Simulation summary

Within DFT-r2SCAN, the S-Ga pair (S_N–Ga_Al) in AlN (charge state -1) is found to have a Bader charge of N (mean over 3 atoms 2.4 Å from the defect's centre) of -2.25 e, a Bader charge of Al (mean over 3 atoms 2.9 Å from the defect's centre) of 2.39 e, a Bader charge of Al (one atom 3.0 Å from the defect's centre) of 2.41 e, a Bader charge of N (one atom 3.1 Å from the defect's centre) of -2.41 e, a Bader charge of Al (mean over 2 atoms 3.2 Å from the defect's centre) of 2.41 e and a Bader charge of Al (mean over 4 atoms 3.4 Å from the defect's centre) of 2.41 e.
the reaction Si2Cl6* → SiCl2SiCl3* + Cl* on Si-terminated CoSi2(111) precovered with 5.4 CH2CHCH2 per nm² (simulation cell of 1.12 nm² in the surface plane) was studied in optB88-vdW//rev-vdW-DF2 (remark: the same calculation in rev-vdW-DF2 missed its lab check on clean surfaces' barriers; the surface itself rearranges; the barrier may be too high, as the path starts above the reactants' lowest state; the layer rearranges into a higher form than its reference, and a lower one may exist; the barrier may be too low, as DFT didn't follow the whole path), where its activation barrier from the adsorbed reactant equals 1.25 eV.
A surface Zr atom (bonded to 6 O, and to Cl of the adsorbate; 1.7 Å below the adsorbate-free surface's top heavy atom; one of 2 alike) beside intact adsorbed Si2Cl6 on (-111)-oriented monoclinic ZrO2 after surface hydroxylation (4.5 × 10¹⁴ OH/cm² in bridging sites) (adsorption density 0.75 nm⁻²) was studied in r²SCAN ΔSCF on r²SCAN+rVV10 geometries (remark: its lab check passed, but had no case like this; partly dissociated, with a bond stretched by over 18%; its calibration, in a metal, may not carry over; a bond of the surface opens; less sure for a transition metal in a compound), where its core-level Zr 3d5/2 binding energy (from the vacuum level of the adsorbate-free surface, calibrated to one measured line) equals 186.29 eV.
gaseous IrO2 (10 Pa in N2 carrier gas at 100 Pa) was studied in unimolecular rate theory on CCSD(T)//PBE0-D3(BJ) (remark: the same calculation in ωB97M-V missed its lab check on main-group rates; a large T1 diagnostic; the program warned about an electronic state), where its log10 of the total one-step unimolecular decomposition rate in s⁻¹ (100 °C) equals -57.3, its log10 of the total one-step unimolecular decomposition rate in s⁻¹ (200 °C) equals -43.2, its log10 of the total one-step unimolecular decomposition rate in s⁻¹ (300 °C) equals -34.0 and its log10 of the total one-step unimolecular decomposition rate in s⁻¹ (400 °C) equals -27.6.
Within r²SCAN molecular dynamics, the recoil ejection of H from the surface of rearranged form of bare monoclinic HfO2(001), then modified (added HCl: 0.9 per nm²) (kick along the outward normal to the H atom, which has 1 H-O bond to the surface and is outermost, 1.06 nm² cell at 0 K, one trajectory after a recoil of 5.566 eV) is found to have a greatest force pulling the H back of 6.04 eV/Å, a rise of the H at the greatest force of 0.35 Å, an angle of its flight from the normal (as the H comes clear) of 13 degrees, a kinetic energy of its lateral motion (as the H comes clear) of 0.01 eV, a kinetic energy of the slab (as the H comes clear) of 0.04 eV and a largest displacement in the slab (as the H comes clear) of 0.16 Å.
the cleavage of AlHI2* into AlI2* and H* on Al/Cu-terminated η2-CuAl(001) (setting with b shortest and a longest) was studied in optB88-vdW//rev-vdW-DF2 (remark: the same calculation in rev-vdW-DF2 missed its lab check), where its activation barrier from the adsorbed reactant equals 0.67 eV and its energy of the transition state relative to the gas-phase reactant equals -1.69 eV.
Within DFT-r2SCAN, BAs (F-43m) with Se on 3.12% of the As sites (1.1×10²¹ cm⁻³) (periodic array of neutral dopants, at the undoped r2SCAN lattice) (remark: the same calculation in HSE06 missed its lab check) is found to have a change from spin-orbit coupling in the optical effective mass (undoped host with as many electrons in rigid bands) of 0.0 %.
Within optB88-vdW//rev-vdW-DF2, Rh(acac)(CO)2 on Rh(211) pre-covered with 11.2 B atoms per nm² (1.78 nm² cell, acac: acetylacetonate) (remark: the same calculation in rev-vdW-DF2 missed its lab check on clean surfaces; the surface itself rearranges; an adsorbed state may be short-lived; it binds differently on the clean surface) is found to have a change in adsorption energy from the clean surface (positive if weaker) of 0.71 eV.